First-principles data

Within DD-RSH-CAM, ThZnBr6 (No. 12) is found to have a theoretical VBM–CBM gap of 5.0 eV. Within HSE06, Na2CsSb (No. 160) is found to have a theoretical VBM–CBM gap of 0.7 eV. Zn3CuY3Si2 (No. 189) was studied in HSE06, where its theoretical VBM–CBM gap equals 0.0 eV. Within HSE06, BiLaRa2O6 (No. 148) is found to have a theoretical VBM–CBM gap of 3.5 eV. Within CAM-B3LYP, LuO2 (No. 12) is found to have a theoretical VBM–CBM gap of 9.1 eV. ScY2MgN (No. 123) was studied in HISS, where its theoretical VBM–CBM gap equals 0.0 eV. CdGeN2 (No. 122) (+1.6% biaxial strain in the (001) plane, other dimensions held) was studied in PBEsol+D3(BJ), where its theoretical VBM–CBM gap equals 0.7 eV. Within HSE06, Hg3S2Se (No. 15) is found to have a theoretical VBM–CBM gap of 2.4 eV. Within HSE06, CdCN2 (No. 122) is found to have a theoretical VBM–CBM gap of 3.8 eV. Within r²SCAN, CdO (No. 176) is found to have a theoretical VBM–CBM gap of 0.5 eV. When CdO (Fm-3m) is measured, the optical gap is 2.2 eV. Ga3AlAsSb3 (Pmm2) (+1.2% biaxial strain in the (100) plane) was studied in HSE06, where its theoretical VBM–CBM gap equals 0.6 eV. Within HSE06, PdFe3B2 (No. 42) is found to have a theoretical VBM–CBM gap of 0.0 eV.